[r2SCAN+rVV10] Gd2ICl5 (Pm): n(Gd 5d) per atom summed over filled states = 1.6, n(Gd 4f) per atom summed over filled states = 7.1, Gd 4f-band center vs. VBM (occupied states) = -4.54 eV, n(I 5p) per atom summed over filled states = 5.2, I 5p-band center vs. VBM (occupied states) = -0.92 eV, n(Cl 3p) per atom summed over filled states = 5.4